Calculated properties

- LiGaS₂ in I-42d, tetragonal: DFT-PBEsol stiffness matrix element C33 64.49 GPa, stiffness matrix element C44 33.81 GPa, frequency of the highest optical mode at Γ in the computed cell 380.5 cm⁻¹, Poisson's ratio (Voigt–Reuss–Hill average) 0.301, longitudinal acoustic velocity (polycrystalline average) 5.055 km s⁻¹, transverse sound velocity vt of the polycrystalline aggregate 2.699 km s⁻¹
- CoNiGe₂Si₂ in R-3m, rhombohedral: vdW-DF-C09 (remark: doubtful: it includes the strain energy of another functional's geometry) formation energy -0.29 eV/atom
- MnAu5 in P-62m, at 9 GPa: TM density of states N(E) averaged over approximately EF ± 0.2 eV 0.415 states/eV per atom, spin polarization near EF -30.28 %, max. atomic spin moment ms 3.965 Bohr magnetons
- Au₂PdIn in I-4m2, tetragonal: WC (remark: doubtful) average Fermi velocity 8.847 10⁵ m/s
- W₄VN₅ in P-6m2, hexagonal: DFT-PBEsol calculated energy gap 0.00 eV
- Ir₃RhP₄S₄ in R3, rhombohedral: MACE-MPA-0 (machine-learned potential) formation energy -0.74 eV/atom
- Zr2As in I4/mmm, +2% uniaxial strain along [001]: DFT (LDA) density of states N(E) averaged over approximately EF ± 0.2 eV 0.618 states/eV per atom
- cubic CdF₂, uniaxial [111] strain of -0.75%: DD-r2SCANH calculated energy gap 7.41 eV; vs experiment: unstrained CdF2 (Fm-3m): band gap = 8.0 eV (approximate)
- LaNiGe in P4/nmm, tetragonal: r2SCAN+rVV10 density of states N(E) averaged over approximately EF ± 0.2 eV 0.751 states/eV per atom
- Sr₂HfO₄ in Pbam, orthorhombic: TASK calculated energy gap 5.35 eV
- Ba₄AsBr₅ in Immm, orthorhombic: DFT-PBEsol effective mass of electrons 0.47 m_e
- MgPb2SnS4 in C2/m: PET-OMat-S (machine-learned potential) formation energy -0.70 eV/atom
- orthorhombic LaScO₃ in Pnma, orthorhombic, uniaxial [010] strain of +2.4%: r2SCAN+D3(BJ)-ATM (remark: without LO-TO splitting) highest phonon wavenumber at q = 0 (without LO–TO splitting) 671 cm⁻¹
- TeAsCl in P6₃mc, hexagonal: RPA@r2SCAN formation energy -0.34 eV/atom
- ordered Sn₀.₁Si₀.₃Ge₀.₆ in Cm, monoclinic: GLLB-SC calculated direct gap Eg,dir 0.789 eV
- Nb₄Ta₃Mo₂ in P-3m1, trigonal: MACE-MPA-0 (machine-learned potential) stiffness matrix element C44 57.09 GPa, Poisson's ratio (Voigt–Reuss–Hill average) 0.415, longitudinal acoustic velocity (polycrystalline average) 4.683 km s⁻¹, transverse sound velocity vt of the polycrystalline aggregate 1.786 km s⁻¹, Debye temperature from elastic constants 231.8 K
- YPdAuAg in I-4m2, tetragonal: PET-MAD-S 1.6 (machine-learned potential) average volume per atom 19.0 A^3/atom
- Ti3SiN2 in P63/mmc: DFT-r2SCAN calculated energy gap 0.00 eV
- CaTiF6 in Fm-3m: vdW-DF-cx formation energy -3.77 eV/atom
- Hf₂Ga in I4/mcm, tetragonal: DFT-PBEsol formation energy -0.44 eV/atom
- Ta₂TiB₆ in P6/mmm, hexagonal: DFT-r2SCAN electrical resistivity at 300 K 6.2 μΩ-cm
- V₄Rh in C2/m, monoclinic: AM05 density of states N(E) averaged over approximately EF ± 0.2 eV 0.858 states/eV per atom
- ordered AgAl₀.₅In₀.₅ in R3m, rhombohedral: HSEsol calculated energy gap 0.00 eV
- ordered RbCl₀.₂₅Br₀.₇₅ in Pm-3m, cubic, uniaxial [110] strain of +2.4%: DFT-r2SCAN lowest q = 0 optical phonon frequency ν_opt (minus sign if imaginary) 30.75 cm⁻¹